{"formula": "C on Si's site with added H near the interface of SiO2 on 4H-SiC(11-20)", "case": "2.3 Å into the 4H-SiC from interface 1", "xc": "r²SCAN", "remark": "one site in one model; not checked against measurements", "E_b (positive = bound) vs. H_i at 6.8 Å depth in 4H-SiC, E_F = (E_V + E_C)/2 of 4H-SiC [eV]": 2.02, "binding energy (positive if bound) relative to interstitial H 6.8 Å into the 4H-SiC, Fermi level at the CBM of 4H-SiC [eV]": 1.16}